Computed values

* O₄TaTi (I4₁md): PW91 theoretical band-gap energy 0.00 eV
* MgO(001) slab, 12.8 Å film: PET-OMAD-S (machine-learned potential) surface energy 0.96 J/m²; vs experiment: surface energy 1.2 J/m² (rock-salt, (001) face)
* HfZr3CN3 (I4mm): PET-OMAD-S (machine-learned potential) ΔHf -1.75 eV/atom
* ferroelectric orthorhombic O₂Zr(100) slab, 8.0 Å film: HSE06@PBE theoretical band-gap energy 5.59 eV; vs experiment: O2Zr (phase not stated): band gap 5.8 eV (gate oxide)